Relaxed structures from a DFT study of gaseous Hf(SiCl3)(NMe2)3; name: tris(dimethylamido)(trichlorosilyl)hafnium

They can include metastable forms and fragments. An ion may have rearranged or come apart. Learned potentials proposed many of the starting structures.

The cation of Hf(SiCl3)(NMe2)3 (6 C, 3 Cl, 18 H, 1 Hf, 3 N and 1 Si atoms, charge +1, doublet), relaxed in ωB97X-D3(BJ):
32
pbc="F F F"
Hf 0.434 0.068 0.339
Cl 2.376 1.731 -0.193
Si 2.626 0.568 1.779
Cl 4.441 -0.311 1.557
Cl 2.809 2.048 3.155
C -0.35 -3 0.027
N 0.521 -1.851 -0.153
C 1.786 -2.164 -0.814
H -0.607 -3.457 -0.944
H -1.286 -2.701 0.521
H 0.136 -3.771 0.65
H 2.372 -2.902 -0.24
H 1.628 -2.553 -1.835
H 2.422 -1.259 -0.896
C -2.169 -0.125 2.191
N -1.071 0.558 1.527
C -0.972 1.98 1.851
H -2.073 -0.051 3.288
H -3.141 0.312 1.902
H -2.177 -1.191 1.922
H -0.109 2.445 1.329
H -0.809 2.144 2.93
H -1.875 2.535 1.541
C 0.429 0.683 -2.874
N -0.295 0.906 -1.648
C -1.49 1.699 -1.789
H 1.393 0.194 -2.685
H -0.178 0.044 -3.541
H 0.6 1.638 -3.401
H -1.194 2.761 -1.89
H -2.047 1.427 -2.701
H -2.13 1.595 -0.903

The anion of Hf(SiCl3)(NMe2)3 (6 C, 3 Cl, 18 H, 1 Hf, 3 N and 1 Si atoms, charge -1, doublet), relaxed in ωB97X-D3(BJ):
32
pbc="F F F"
Hf -0.075 -0.411 0.162
Cl -1.58 -4.036 1.131
Si -0.17 -2.543 1.712
Cl -0.537 -2.666 3.841
Cl 1.692 -3.573 1.664
C 0.474 1.197 2.92
N 0.309 1.148 1.486
C 0.533 2.445 0.883
H 0.3 0.204 3.359
H -0.238 1.907 3.397
H 1.496 1.527 3.213
H 0.419 2.391 -0.215
H 1.554 2.84 1.085
H -0.186 3.213 1.25
C 1.442 -0.136 -2.654
N 1.463 -0.356 -1.233
C 2.792 -0.581 -0.713
H 1.843 -1.003 -3.225
H 0.41 0.039 -3.003
H 2.046 0.75 -2.954
H 3.473 0.277 -0.907
H 2.76 -0.731 0.382
H 3.268 -1.489 -1.139
C -2.935 0.936 -0.523
N -1.893 -0.036 -0.718
C -2.191 -1.019 -1.738
H -3.896 0.467 -0.224
H -3.137 1.525 -1.445
H -2.646 1.643 0.271
H -2.308 -0.567 -2.747
H -3.113 -1.595 -1.517
H -1.372 -1.765 -1.805

The neutral form of Hf(SiCl3)(NMe2)2 (4 C, 3 Cl, 12 H, 1 Hf, 2 N and 1 Si atoms, doublet), relaxed in ωB97X-D3(BJ):
23
pbc="F F F"
Hf -0.375 -0.004 0.088
Cl -3.072 -0.626 3.001
Si -2.969 0.095 1.059
Cl -4.451 -0.915 0.026
Cl -3.633 2.057 1.181
C -1.054 -1.703 -2.126
N 0.108 -1.041 -1.557
C 1.338 -1.27 -2.283
H -1.264 -1.362 -3.157
H -0.941 -2.803 -2.138
H -1.963 -1.484 -1.528
H 1.27 -0.904 -3.325
H 2.174 -0.742 -1.797
H 1.595 -2.345 -2.319
C 2.455 1.205 0.966
N 1.033 0.989 1.108
C 0.44 1.635 2.267
H 3.014 0.82 1.84
H 2.695 2.279 0.859
H 2.834 0.686 0.071
H -0.651 1.428 2.316
H 0.547 2.735 2.232
H 0.87 1.268 3.216

The cation of Hf(SiCl3)(NMe2)2 (4 C, 3 Cl, 12 H, 1 Hf, 2 N and 1 Si atoms, charge +1, singlet), relaxed in ωB97X-D3(BJ):
23
pbc="F F F"
Hf -0.395 -0.456 0.527
Cl -2.169 -1.303 1.886
Si -2.577 1.033 0.081
Cl -4.061 0.512 -1.153
Cl -3.182 2.528 1.263
C -1.026 -2.236 -1.681
N -0.028 -1.255 -1.244
C 1.046 -1.054 -2.21
H -1.51 -1.916 -2.619
H -0.568 -3.226 -1.84
H -1.819 -2.355 -0.92
H 0.643 -0.702 -3.174
H 1.764 -0.305 -1.845
H 1.593 -1.996 -2.388
C 2.143 1.412 0.755
N 0.9 0.846 1.263
C 0.534 1.347 2.592
H 2.986 1.165 1.421
H 2.07 2.51 0.682
H 2.37 1.017 -0.246
H -0.409 0.885 2.941
H 0.381 2.439 2.574
H 1.313 1.111 3.336

The anion of Hf(SiCl3)(NMe2)2 (4 C, 3 Cl, 12 H, 1 Hf, 2 N and 1 Si atoms, charge -1, triplet), relaxed in ωB97X-D3(BJ):
23
pbc="F F F"
Hf -0.071 -0.506 0.47
Cl -3.236 0.468 2.864
Si -2.663 -0.051 0.882
Cl -3.98 -1.655 0.417
Cl -3.718 1.512 -0.153
C 1.07 -0.948 -2.519
N 0.22 -1.273 -1.406
C -0.702 -2.359 -1.673
H 1.712 -1.802 -2.823
H 0.49 -0.641 -3.415
H 1.739 -0.109 -2.259
H -0.182 -3.305 -1.926
H -1.322 -2.564 -0.776
H -1.407 -2.122 -2.496
C 0.601 1.395 2.551
N 1.019 1.064 1.203
C 2.037 1.933 0.681
H 0.16 2.41 2.619
H 1.433 1.331 3.282
H -0.182 0.688 2.894
H 2.308 1.636 -0.347
H 2.967 1.906 1.29
H 1.705 2.993 0.642
